Computed values

r2SCAN meta-GGA run on Sr3Zn3Si [C2/m] finished: resistivity–mean free path product along the worst axis = 51.9 ×10⁻¹⁶ Ω m²